monoclinic ordered Cd₀.₈₇₅Zn₀.₁₂₅Se₀.₆₂₅Te₀.₃₇₅ [Pm, No. 6], substitutional chlorine impurity at the selenium site (Cl_Se) (site 2 of 5), 1 in 10 by MACE-MPA-0 (machine-learned potential) => substitution energy -0.13 eV
cubic CaLaCuGa(110) surface [F4̄3m, No. 216], 10.2 Å film by DFT (LDA) => WF 3.20 eV
tetragonal Rb₂MnF₅ [P4/mmm, No. 123] by optB88-vdW+U+SOC (remark: not the ground state) => magnetic moment per atom 0.50 μB per atom
monoclinic SiSSe [P2₁/c, No. 14], nanosheet, 1 layer by vdW-DF-cx => electron affinity χ 3.31 eV
antiperovskite Ba₃SnO, substitutional silicon impurity at the tin site (Si_Sn), 1 in 7 by DFT (r2SCAN) => lattice parameter along the a axis 5.455 Å, ⟨dNN⟩ (dopant site, 12-fold coordination) 3.821 Å, change in cell volume per atom -0.763 %
monoclinic ordered MoS₀.₅Te₁.₂₅Se₀.₂₅ [Pm, No. 6] by hybrid DFT (HSE06) (remark: doubtful: it includes the strain energy of another functional's geometry) => formation energy -0.51 eV atom⁻¹
triclinic NbSe₂IBr [P1̄, No. 2], nanosheet, 2 layers by rVV10 => calculated E_gap 0.90 eV
SrCaO4 [C2/m], (010) surface, 7.1 Å film by HISS => calculated Eg^dir 4.516 eV